Calculations on rock-salt caesium fluoride (110) (film 8.4 angstroms in thickness) with DFT (LDA) yield a theoretical direct gap Eg,dir of 4.512 eV.

With AM05, we obtain for a S-on-N substitution (site 2 of 4) in Ti4V3MoN4 (#25) (S doping level: 25%) a density of states within about 0.4 eV of the Fermi energy of 0.829 states/eV per atom.

With SevenNet-0 (machine-learned potential), we obtain for PNbO4 (#33) an average volume per atom of 13.7 A^3/atom.

In the lab, Si3N4 (amorphous) shows a band gap of 5.0 eV (approximate value). Calculations on willemite-II trisilicon tetranitride with r2SCANh yield a theoretical largest Eg near the Fermi energy of 5.528 eV and a theoretical E_LUMO − E_HOMO of 5.528 eV.

With r2SCAN+rVV10, we obtain for Hf2VCN2 (010) (#44) (film 6.6 angstroms in thickness) (remark: doubtful: it includes the strain energy of another functional's geometry) a γ_surf of 1.70 J/m².

Calculations on a neutral Ta vacancy defect (next to 6 P) in Ta2Nb2AsP3 (#8) (simulation box of 24 atoms) with DFT-PBE yield a theoretical E_LUMO − E_HOMO of 0.000 eV.

With PET-MAD-S 1.6 (machine-learned potential), we obtain for RbYCdAs2 (#36) an enthalpy of formation of -0.87 eV atom⁻¹.

Calculations on SnSiO4 (#47) with DFT-PBEsol yield an enthalpy of formation of -2.06 eV atom⁻¹.

Calculations on a neutral S vacancy defect (site 1 of 3) in Cd2SSe (#8) (36-atom supercell, elemental reference states) with DFT-PBEsol yield a defect formation energy of 2.73 eV.

Calculations on the (010) surface of MgCdZn2O4 (Cm) (6.6 Å film) with PBE+D3(BJ) (remark: doubtful: it includes the strain energy of another functional's geometry) yield a γ_surf of 1.33 J/m².

With DFT-PBEsol, we obtain for Cs5KTe2H2 (#139) a D_calc of 4.291 g/cm^3, an average nearest-neighbor distance of 3.042 Å, a length of lattice vector a of 8.149 Å, a unit cell dimension c of 11.20 Å, an average distance d_avg from K to the 2 nearest atoms of 2.621 Å and an average distance d_avg from Cs to the 2 nearest atoms of 2.905 Å.

With DFT-PBEsol, we obtain for Nb3Cr3Ga2 (#155) a ΔH_mix relative to Cr3Ga (Pm-3n) and Nb3Ga (Pm-3n) of 75.97 meV atom⁻¹.

Calculations on α-elemental tin (111) (3.8 Å layer with hydrogen surface passivation) with PBEsol+D3 yield an IP of 4.81 eV.

With PET-OMat-S (machine-learned potential), we obtain for α-trilithium nitride (10-10) (film 12.5 angstroms in thickness) a γ_surf of 0.50 J/m².

Calculations on 3R-CuRhO2 (11-20) (film 9.2 angstroms in thickness) with PBE+rVV10L (remark: doubtful: it includes the strain energy of another functional's geometry) yield a γ_surf of 1.50 J/m².

With DFT-PBEsol, we obtain for NbW (#67) a density of states within about 0.2 eV of the Fermi energy of 0.610 states/eV per atom.

Calculations on a neutral Al vacancy in Cu2AlGaS4 (P-3m1) (32-atom cell) with PBE+D3(BJ) yield a theoretical E_LUMO − E_HOMO of 0.000 eV.

Calculations on Pb2GeSiO8 (#12) with SevenNet-0 (machine-learned potential) yield an enthalpy of formation of -1.35 eV atom⁻¹.

Calculations on TiPdSi2 (100) (#31) (film 5.9 angstroms in thickness) with optB88-vdW yield a density of states within about 0.2 eV of the Fermi energy of 0.692 states/eV per atom.

Calculations on GaAlB4N6 (#156) with HSE06@PBE yield a theoretical largest Eg near the Fermi energy of 4.477 eV and a theoretical E_LUMO − E_HOMO of 4.477 eV.

Calculations on N substituting for O (3-fold site) in NaBiTi2O6 (C2/m) (1 in 18) with DFT-PBE yield a net spin magnetization integrated over the cell of 1 μ_B and a largest on-site spin moment of 0.274 μ_B.

With rev-vdW-DF2, we obtain for an ultrathin sheet of CrMnP2S6 (#5) (number of layers: 1) a theoretical VBM–CBM gap of 0.00 eV.

With DFT-PBE, we obtain for the (100) surface of Sn2SSe (Pmn21) (6.2 Å film) an average nearest-neighbor distance of 2.570 Å, a slab thickness between the outermost nuclei of 3.969 Å and a minimum distance between any two atoms of 2.420 Å.

Calculations on Ge substituting for As in Nb6AlAs (Pm-3) (1 in 4) with rev-vdW-DF2 yield a density of states within about 0.4 eV of the Fermi energy of 1.020 states/eV per atom.

With DFT-PBEsol, we obtain for the (11-20) surface of TaVC (P3m1) (7.6 Å film) (remark: doubtful: it includes the strain energy of another functional's geometry) a γ_surf of 3.68 J/m².

Calculations on tin(II) fluoride (001) (#92) (film 10.7 angstroms in thickness) with RPBE yield a conduction band minimum below the vacuum level of 2.06 eV.

Calculations on K3NaSe2O6 (#147) with r2SCAN+D3(BJ) yield an enthalpy of formation of -1.66 eV atom⁻¹.

Calculations on an ultrathin sheet of O1-nickel(IV) oxide (3 monolayers) with r2SCAN+rVV10 yield an IP of 8.50 eV.

Calculations on LaYAl2O6 (P4/mmm) with DFT-PBEsol yield an average volume per atom of 10.4 A^3/atom.

With PET-OMat-S (machine-learned potential), we obtain for LaNi2P2 (I4/mmm) an enthalpy of formation of -1.01 eV atom⁻¹.

With PET-OMat-S (machine-learned potential), we obtain for PdNiGeSi (Pmn21) a bulk elastic modulus of 136 GPa.

With HSE03, we obtain for a slab model of the (100) surface of HfTiSi2 (thickness ≈ 7 Å, indices referred to the ordered cell, Nb substituted for the outermost Ti) a theoretical VBM–CBM gap of 0.00 eV.